Simulation summary

Task: estimate the the study of doping limits (r²SCAN, against HSE06's band edges) result for rhombohedral HgGa4Sb4Te (space group R3m).
Answer: EC − EF at the n-type doping limit -0.15 eV and VBM-referenced Fermi energy at the hole-doping limit 0.19 eV

Q: What does the study of doping limits (r²SCAN, against HSE06's band edges) give for monoclinic Ba2SrWO6 (space group C2/m)?
A: The EC − EF at the n-type doping limit is -0.11 eV and the VBM-referenced Fermi energy at the hole-doping limit is 1.31 eV.

Q: What does the study of doping limits (r²SCAN, against HSE06's band edges) give for delafossite copper aluminum oxide (space group R-3m)?
A: The EC − EF at the n-type doping limit is 1.29 eV and the VBM-referenced Fermi energy at the hole-doping limit is -1.52 eV.

Task: estimate the the study of doping limits (r²SCAN, against HSE06's band edges) result for wurtzite cadmium sulfide (space group P6_3mc).
Answer: EC − EF at the n-type doping limit -0.90 eV, VBM-referenced Fermi energy at the hole-doping limit -0.06 eV and minimum of the electron and hole doping limits -0.90 eV

Q: What does the study of doping limits (r²SCAN, against HSE06's band edges) give for rhombohedral Ba2SrTeO6 (space group R-3)?
A: The EC − EF at the n-type doping limit is 1.51 eV and the VBM-referenced Fermi energy at the hole-doping limit is 1.04 eV.

Q: What does the study of doping limits (r²SCAN, against HSE06's band edges) give for trigonal LaZrSbO6 (space group P312)?
A: The EC − EF at the n-type doping limit is 1.22 eV, the VBM-referenced Fermi energy at the hole-doping limit is 3.26 eV and the minimum of the electron and hole doping limits is 1.22 eV.

Q: What does the study of doping limits (r²SCAN, against HSE06's band edges) give for brookite (titanium dioxide)?
A: The EC − EF at the n-type doping limit is -0.50 eV and the VBM-referenced Fermi energy at the hole-doping limit is 1.63 eV.

Task: estimate the the study of doping limits (r²SCAN, against HSE06's band edges) result for tetragonal CaB2C2 (space group I4/mcm).
Answer: EC − EF at the n-type doping limit -1.89 eV, VBM-referenced Fermi energy at the hole-doping limit -0.24 eV and max(n-type doping limit below CBM, p-type doping limit above VBM) -0.24 eV

Task: estimate the the study of doping limits (r²SCAN+rVV10, against HSE06's band edges) result for rhombohedral ScSbTe3 (space group R3m).
Answer: EC − EF at the n-type doping limit 0.72 eV and VBM-referenced Fermi energy at the hole-doping limit -0.57 eV

Q: What does the study of doping limits (r²SCAN, against HSE06's band edges) give for monoclinic gallium(III) telluride (space group Cc)?
A: The EC − EF at the n-type doping limit is 0.17 eV, the VBM-referenced Fermi energy at the hole-doping limit is -0.19 eV and the max(n-type doping limit below CBM, p-type doping limit above VBM) is 0.17 eV.

Task: estimate the the study of doping limits (r²SCAN, against HSE06's band edges) result for TiSn9O20 (space group C2/m).
Answer: EC − EF at the n-type doping limit -1.59 eV, VBM-referenced Fermi energy at the hole-doping limit 0.89 eV and minimum of the electron and hole doping limits -1.59 eV

Q: What does the study of doping limits (r²SCAN+rVV10, against HSE06's band edges) give for monoclinic Ag4HgGe2S7 (space group Cc)?
A: The EC − EF at the n-type doping limit is 0.53 eV and the VBM-referenced Fermi energy at the hole-doping limit is 0.54 eV.

Q: What does the study of doping limits (r²SCAN, against HSE06's band edges) give for polar orthorhombic zirconia?
A: The EC − EF at the n-type doping limit is 0.01 eV and the VBM-referenced Fermi energy at the hole-doping limit is 1.11 eV.

Task: estimate the the study of doping limits (r²SCAN+rVV10, against HSE06's band edges) result for orthorhombic Sr3InP3 (space group Pnma).
Answer: EC − EF at the n-type doping limit -0.255 eV and VBM-referenced Fermi energy at the hole-doping limit 0.10 eV

Q: What does the study of doping limits (r²SCAN, against HSE06's band edges) give for tetragonal Ga4SnSb2Te (space group I-42m)?
A: The EC − EF at the n-type doping limit is 0.35 eV and the VBM-referenced Fermi energy at the hole-doping limit is 0.10 eV.

Q: What does the study of doping limits (r²SCAN, against HSE06's band edges) give for BeAl2SiN4 (space group I-42m)?
A: The EC − EF at the n-type doping limit is 0.22 eV and the VBM-referenced Fermi energy at the hole-doping limit is 2.49 eV.

Q: What does the study of doping limits (r²SCAN, against HSE06's band edges) give for monoclinic GeIrSe (space group P2_1)?
A: The EC − EF at the n-type doping limit is 0.08 eV and the VBM-referenced Fermi energy at the hole-doping limit is 0.33 eV.

Task: estimate the the study of doping limits (r²SCAN+rVV10, against HSE06's band edges) result for monoclinic In3AsS3 (space group Cm).
Answer: EC − EF at the n-type doping limit -0.098 eV

Q: What does the study of doping limits (r²SCAN+rVV10, against HSE06's band edges) give for chalcopyrite copper aluminum diselenide?
A: The EC − EF at the n-type doping limit is 1.23 eV and the VBM-referenced Fermi energy at the hole-doping limit is -0.33 eV.

Q: What does the study of doping limits (r²SCAN+rVV10, against HSE06's band edges) give for Hg3In2Se6 (space group R3)?
A: The EC − EF at the n-type doping limit is -0.18 eV, the VBM-referenced Fermi energy at the hole-doping limit is 0.69 eV and the minimum of the electron and hole doping limits is -0.18 eV.

Task: estimate the the study of doping limits (r²SCAN+rVV10, against HSE06's band edges) result for MgZn4Te5 (space group I-4m2).
Answer: EC − EF at the n-type doping limit 0.46 eV and VBM-referenced Fermi energy at the hole-doping limit -0.29 eV

Q: What does the study of doping limits (r²SCAN, against HSE06's band edges) give for orthorhombic lanthanum indate?
A: The EC − EF at the n-type doping limit is 0.36 eV and the VBM-referenced Fermi energy at the hole-doping limit is 0.78 eV.

Task: estimate the the study of doping limits (r²SCAN+rVV10, against HSE06's band edges) result for orthorhombic TiGeTe4 (space group Cmc2_1).
Answer: EC − EF at the n-type doping limit 0.07 eV and VBM-referenced Fermi energy at the hole-doping limit -0.47 eV

Task: estimate the the study of doping limits (r²SCAN, against HSE06's band edges) result for orthorhombic Ca2ZnO3 (space group Cmc2_1).
Answer: EC − EF at the n-type doping limit 0.24 eV